{"compound": "KOH·H2O", "space_group": "Cmc21, no. 36", "method": "r²SCAN+rVV10", "atomic volume [Å³ per atom]": 10.2}
{"compound": "Hf-Ir-Be compound HfIrBe", "space_group": "P-62m, no. 189", "method": "GGA-PBEsol", "atomic volume [Å³ per atom]": 13.8}
{"compound": "tantalum vanadium molybdenum carbide TaVMo2C4", "space_group": "P-3m1, no. 164", "method": "r²SCAN", "atomic volume [Å³ per atom]": 10.2}
{"compound": "calcium ruthenium silicide CaRuSi", "space_group": "P4/nmm, no. 129", "method": "r²SCAN+rVV10", "atomic volume [Å³ per atom]": 19.8}
{"compound": "lithium nickel zirconium oxide Li2NiZrO4", "space_group": "I-4m2, no. 119", "method": "r²SCAN", "atomic volume [Å³ per atom]": 9.5}
{"compound": "Mg5O3(TeO3)2", "space_group": "R32", "method": "r²SCAN+rVV10", "atomic volume [Å³ per atom]": 13.1}
{"compound": "silver tungsten fluoride AgWF8", "space_group": "P21/m, no. 11", "method": "r²SCAN+U", "atomic volume [Å³ per atom]": 13.8}
{"compound": "lutetium mercury telluride Lu2HgTe4", "space_group": "P2/m, no. 10", "method": "r²SCAN+rVV10", "atomic volume [Å³ per atom]": 33.7}